Calculated properties

| Compound | Symmetry | System | Theory | Remark | Result |
|---|---|---|---|---|---|
| CdAlPS | R3m | - | MACE-MPA-0+D3(BJ) (machine-learned potential) | - | compression modulus 79 GPa |
| LiHg2AlSe4 | I-4 | +3% biaxial strain in the (110) plane | rSCAN | - | computed band-gap energy 1.1 eV |
| CsCoS2 | Immm | uniaxial [001] strain of -2.4% | HSE | doubtful | computed band-gap energy 1.0 eV |
| In2GaN3 | P3m1 | - | MACE-MPA-0 (machine-learned potential) | - | lowest optical phonon frequency at Γ (imaginary shown as negative) 47.09 1/cm |
| ordered ZnIn1.5Al0.5O4 | R-3m | - | r²SCAN | - | mean atomic volume 12 Å3/atom |
| LaLuCu2O4 | P-3m1 | - | AM05 | - | average electron effective mass 0.71 m₀ |
| γ′-Ni3Al | - | uniaxial [001] strain of +1% | PET-OMat-S (machine-learned potential) | without LO-TO splitting | highest Γ-point phonon frequency 331 1/cm |
| CsZn2 | Imma | constrained to the CsHg2 lattice | HSEsol+SOC | - | density of states N(E) averaged over approximately E_F ± 0.2 eV 0.463 states/eV per atom |
| BeMg3Te4 | Cm | uniaxial [010] strain of -1.5% | GGA-PBEsol | without LO-TO splitting | highest Γ-point phonon frequency 438 1/cm |
| SrMgO2 | P4/mmm | - | MN12-SX | - | computed minimum direct band gap 4.038 eV |
| CdAl2GeN4 | I-42m | constrained to the ZnAl2GeN4 lattice | r²SCAN | - | average distance from each atom to its closest neighbor 1.880 Å; average distance from the Cd site to its 4 nearest neighbors 2.150 Å |
| CaLa3 | P-6m2 | - | r2SCAN-L | - | density of states N(E) averaged over approximately E_F ± 0.2 eV 1.856 states/eV per atom |